Simulation summary

Task: estimate the RPBE on rev-vdW-DF2 geometries result for one Re atom on free-standing pristine monolayer 1H-TaS2 (remark: not checked against measurements).
Answer: trans-sheet penetration energy barrier measured from the as-landed position 2.82 eV